Q: What does DFT-PBEsol give for Al₃MoNiPt in Amm2, orthorhombic (+2.4% uniaxial strain along [100])?
A: The mean atomic volume is 13.8 A^3/atom.